AlSbSe4 [C2/m], neutral Al vacancy, 36-atom cell, from the pure elements by r²SCAN+D3(BJ) → formation energy 3.45 eV
intermetallic Mg2YAg [F-43m, cubic], neutral interstitial C, pure-element reservoirs, 32-atom supercell by PBEsol → formation energy 1.22 eV
intermetallic Zr4RuRh [P4/mmm, tetragonal], neutral Zr-on-Rh antisite, pure-element reservoirs, 24-atom supercell by r²SCAN+rVV10 (remark: doubtful: it includes the strain energy of another functional's geometry) → formation energy 2.70 eV
SrLaAgS2Te [Cmcm, orthorhombic], neutral native S interstitial, pure-element reservoirs, 36-atom supercell by r2SCAN → formation energy 0.35 eV
indium gallium arsenide (In6GaAs7) [I-4m2, tetragonal], neutral interstitial Li, pure-element reservoirs, 28-atom supercell by SOGGA (remark: doubtful: it includes the strain energy of another functional's geometry) → formation energy -0.25 eV
Ba3Cu4P4 [P-3m1], neutral P interstitial, 33-atom cell, from the pure elements by HSE06 (remark: doubtful: it includes the strain energy of another functional's geometry) → formation energy -0.46 eV
Cu9Zn2Ge [P4/mmm], neutral Cu vacancy (site 3 of 4), 48-atom cell, from the pure elements by r²SCAN+D3(BJ)-ATM → formation energy 1.18 eV
Cd4SSe3 [Pm, monoclinic], neutral native S interstitial, pure-element reservoirs, 32-atom supercell by PBEsol → formation energy 1.32 eV
intermetallic NbPt5Pd2 [I4/mmm, tetragonal], neutral Nb-on-Pd antisite, pure-element reservoirs, 32-atom supercell by r2SCAN → formation energy -2.06 eV
intermetallic Ag7Sn [Fm-3m, cubic], neutral Sn-on-Ag antisite (next to 10 Ag and 2 Sn), Sn-rich limit, 32-atom supercell by r²SCAN+rVV10+SOC → formation energy 0.53 eV
In7GaAs7Sb [Cm, monoclinic], neutral In-on-As antisite (site 5 of 5), pure-element reservoirs, 32-atom supercell by SevenNet-l3i5 (machine-learned potential) → formation energy 1.44 eV
intermetallic YNi2Ga [P6_3/mmc, hexagonal], neutral interstitial C, pure-element reservoirs, 32-atom supercell by PET-OMat-S (machine-learned potential) → formation energy 0.95 eV
Ga7P3As4 [Imm2], neutral As vacancy (site 4 of 4), 28-atom cell, from the pure elements by HSE06 (remark: doubtful: it includes the strain energy of another functional's geometry) → formation energy 3.45 eV
intermetallic V6RhCu [Pm-3, cubic], neutral interstitial O, pure-element reservoirs, 32-atom supercell by HSE06 (remark: doubtful: it includes the strain energy of another functional's geometry) → formation energy -1.62 eV
intermetallic Ag3Cu2Al3 [P3m1, trigonal], neutral Al-on-Cu antisite (next to 3 Al and 9 Cu), pure-element reservoirs, 32-atom supercell by PBEsol → formation energy -0.30 eV
intermetallic Sr2Pt4NiGa3 [P-4m2, tetragonal], neutral vacancy on the Ga sublattice (5-fold site), pure-element reservoirs, 30-atom supercell by r2SCAN → formation energy 1.71 eV
intermetallic CaIn3 [P6_3/mmc, hexagonal], neutral Ca-on-In antisite, Ca-rich limit, 24-atom supercell by HSE06 (remark: doubtful: it includes the strain energy of another functional's geometry) → formation energy -0.50 eV
rubidium lithium cadmium oxide (RbLiCd3O4) [Cm, monoclinic], neutral vacancy on the O sublattice (site 1 of 4), pure-element reservoirs, 27-atom supercell by SevenNet-l3i5 (machine-learned potential) → formation energy 2.79 eV
In3PAsSb [Pmm2, orthorhombic], neutral Sb-on-As antisite (site 1 of 2), pure-element reservoirs, 24-atom supercell by r2SCAN → formation energy 0.41 eV
strontium palladium phosphide (Sr2Pd5P2) [P4/mmm, tetragonal], neutral vacancy on the P sublattice, pure-element reservoirs, 36-atom supercell by BEEF-vdW (remark: doubtful: it includes the strain energy of another functional's geometry) → formation energy 1.61 eV
BiSb5Te9 [P3m1, trigonal], neutral vacancy on the Sb sublattice (site 3 of 5), pure-element reservoirs, 45-atom supercell by rev-vdW-DF2 (remark: doubtful) → formation energy 1.76 eV
Sr2CuO2ClI [I4mm], neutral Cu-on-Sr antisite (site 2 of 2), 35-atom cell, from the pure elements by r2SCAN → formation energy 6.80 eV
intermetallic Ca2Au4Ga3Sn [P-4m2, tetragonal], neutral vacancy on the Au sublattice (site 2 of 3), pure-element reservoirs, 30-atom supercell by r2SCAN → formation energy 1.06 eV
Sc8C2O [C2/m], neutral C vacancy, 33-atom cell, from the pure elements by PBEsol → formation energy 1.76 eV